First-principles data

clean Mo(110), band of the symmetric C-H stretch of CH3 bonded to O (one mode per cell) at the reacting site before the step OMe* → O* + CH3* (earlier: OMe is adsorbed alone), cell area 1.1 nm² by DFT (PBEsol) (remark: not checked against measurements) => infrared intensity per cell for polarization perpendicular to the surface 17 km/mol
α-cristobalite SiO2(101) slab bearing 4.9 single silanols (≡Si-OH) per square nanometer of surface, band of the O-H stretch of hydrogen-bonded OH bonded to La and Si (one mode per cell) at the reacting site after the step La-O-H* + HfCl4 → La-O-HfCl3* + HCl (earlier: LaCp3 binds at O-H and loses Cp as CpH, then H2O replaces the grafted group's Cp with OH, releasing CpH (twice)), cell area 1.6 nm² by rev-vdW-DF2 (remark: not checked against measurements; the product may have lower forms) => infrared intensity per cell for polarization perpendicular to the surface 430 km/mol
m-HfO2(001), aminated, with bridging NH2 and bridging OH densities of 3.8 and 3.8 per nm² respectively, band of the O-H stretch of hydrogen-bonded OH bonded to two Hf (the lower in wavenumber of 2 such; one mode per cell) at the reacting site after the step N-H* + MoO2Cl2 → N-MoO2Cl* + HCl, cell area 1.1 nm² by DFT (PBEsol) (remark: not checked against measurements; the product may have lower forms; rough, from few k-points) => IR intensity per cell summed over both in-plane directions 4300 km/mol
p(2×2)-O on Ir(111) at a quarter monolayer in fcc hollows, band of the C-H stretch of CH bonded to two C, Ir and Pt (mixed with the symmetric C-H stretch of CH3 bonded to Pt; one mode per cell) at the reacting site after the step Pt(MeCp)Me3 → C9H15Pt* + H* (Pt(MeCp)Me3 dissociates at a C-H bond of the ring's methyl), cell area 1.0 nm² by DFT (PBEsol) (remark: not checked against measurements; the product may have lower forms) => infrared intensity per cell for polarization perpendicular to the surface 1.7 km/mol
β-Si3N4(0001) with 6.0 NH2 and 6.0 NH per nm², band of the symmetric C-H stretch of CH2 bonded to C and Ru (2 modes per cell) at the reacting site after the step Ru(dmbd)(CO)3 → Ru(dmbd)(CO)2* + CO (dmbd = 2,3-dimethylbutadiene), 1.5 nm² cell by DFT (PBEsol) (remark: not checked against measurements; the product may have lower forms) => infrared intensity per cell for polarization perpendicular to the surface 18 km/mol
bare (010) surface of β-Ga2O3, band of the umbrella of CH3 bonded to N (mixed with the antisymmetric deformation of CH3 bonded to Si; 2 modes per cell) at the reacting site after the step SiMe3(NMe2) → SiMe3* + NMe2*, cell area 1.4 nm² by DFT (PBEsol) (remark: not checked against measurements; the product may have lower forms) => infrared intensity per cell for polarization perpendicular to the surface 1.8 km/mol
a-InGaZnO4 terminated by OH at an areal density of 6.9 nm⁻², band of the Hf-O stretch of OH bonded to Hf and In (mixed with the bend of OH bonded to Ga and In; one mode per cell) at the reacting site before the step O-H* + O-HfCl3* → (O)2HfCl2* + HCl (earlier: HfCl4 binds at O-H and loses Cl as HCl), cell area 1.2 nm² by r2SCAN+rVV10 (remark: not checked against measurements; one small patch, and a learned potential made the glass) => infrared intensity per cell for polarization perpendicular to the surface 4.2 km/mol
clean Ru(0001), band of the symmetric Ru-C stretch of CH2 bonded to C and three Ru (mixed with the skeletal bend at Ru bonded to C and 9 Ru; one mode per cell) at the reacting site before the step Et* → CH2=CH2* + H* (earlier: Et is adsorbed alone), cell area 1.0 nm² by r2SCAN+rVV10 (remark: not checked against measurements) => infrared intensity per cell for polarization perpendicular to the surface 0.3 km/mol
clean Ta(110), band of the C-H stretch of CH bonded to two C and two Ta (4 modes per cell) at the reacting site after the step RuCp2 → Ru(C5H5)* + C5H5*, cell area 1.2 nm² by r2SCAN+rVV10 (remark: not checked against measurements; the product may have lower forms) => infrared intensity per cell for polarization perpendicular to the surface 1.1 km/mol
H-saturated Si(100)-2×1 (two H per dimer, one on each Si), band of the bend of CH bonded to two C (mixed with the C-C stretch of CH bonded to two C; the highest in wavenumber of 7 such; one mode per cell) at the reacting site after the step Si-H* + CoCp2 → Si-C5H5* + CoH(C5H5), cell area 1.2 nm² by rev-vdW-DF2 (remark: not checked against measurements; the product may have lower forms) => infrared intensity per cell for polarization perpendicular to the surface 0.1 km/mol
hydroxylated (0001) surface of α-Al2O3 at a bridging OH coverage of 15.3 nm⁻², band of the bend of OH bonded to two Al (mixed with the bend of OH bonded to two Al and Mo; the 4th highest in wavenumber of 7 such; one mode per cell) at the reacting site before the step O-H* + (O)2MoF4* → (O)3MoF3* + HF (earlier: MoF6 binds at O-H and loses F as HF, then the grafted group loses F as HF to another O-H), cell area 1.4 nm² by DFT (PBEsol) (remark: not checked against measurements) => infrared intensity per cell for polarization perpendicular to the surface 4.4 km/mol
unpassivated Ge(100) reconstructed into asymmetric dimers with p(2×2) periodicity, band of the skeletal bend at N bonded to two C, Ge and Hf (mixed with the Ge-N stretch of N bonded to two C, Ge and Hf; skeletal bend at Hf bonded to two Ge and three N; one mode per cell) at the reacting site after the step Hf(NMe2)4 → Hf(NMe2)3* + NMe2*, cell area 1.3 nm² by r2SCAN+rVV10 (remark: not checked against measurements; the product may have lower forms) => infrared intensity per cell for polarization perpendicular to the surface 3.0 km/mol
hydroxylated hexagonal La2O3(0001), with 10.0 OH per nm², band of the O-H stretch of hydrogen-bonded OH bonded to two La (one mode per cell) at the reacting site before the step O-H* + MoO2Cl2 → O-MoO2Cl* + HCl, 1.2 nm² cell by rev-vdW-DF2 (remark: not checked against measurements; one of several forms of this termination) => infrared intensity per cell for polarization perpendicular to the surface 4.9 km/mol
adsorbate-free rutile SnO2(110), band of the Sn-Cl stretch of Cl bonded to Sn (one mode per cell) at the reacting site after the step MoO2Cl2 → MoO2Cl* + Cl*, cell area 1.3 nm² by DFT (PBEsol) (remark: not checked against measurements; the product may have lower forms; less sure, as it couples to atoms that were held) => infrared intensity per cell for polarization perpendicular to the surface 14 km/mol
Si0.5Ge0.5(100), dimers OH-terminated on Si and H-terminated on Ge, alternating sides along the row, band of the bend of GeH bonded to Ge and two Si (the lower in wavenumber of 2 such; one mode per cell) at the reacting site after the step O-H* + MoO2Cl2 → O-MoO2Cl* + HCl, cell area 1.2 nm² by rev-vdW-DF2 (remark: not checked against measurements; one random arrangement of the alloy; the product may have lower forms) => infrared intensity per cell for polarization perpendicular to the surface 0.0 km/mol